SiHCl3(ads) → SiHCl2(ads) + Cl(ads) on MoSi2(112) (tetragonal, Si termination, F precoverage 14.5 nm⁻²), 1.24 nm² cell / rev-vdW-DF2 (remark: this method missed its lab check on clean surfaces' barriers; the surface itself rearranges; the layer has a lower arrangement that the search missed; the layer rearranges into a higher form than its reference, and a lower one may exist; may include a further rebuilding of the surface) / activation barrier from the adsorbed reactant 3.19 eV